DFT results

- GaBi2SbTe6 (P1): PET-OMat-S (machine-learned potential) (remark: doubtful: it includes the strain energy of another functional's geometry) energy relative to the Pm order with 30% unlike pairs -16.42 meV/atom
- SrBa3Ge2O6 (P-3m1): DFT (r2SCAN) hole mass (harmonic mean over directions) 1.058 m_e
- V3BaO8 (C2/m), -1% (001) biaxial strain: BEEF-vdW spin polarisation near the Fermi level 90.81 %, largest spin moment on one atom 0.859 μB
- GaYO3 (Pm-3m): DFT-PBEsol (remark: without LO-TO splitting) highest zone-center phonon 745 cm-1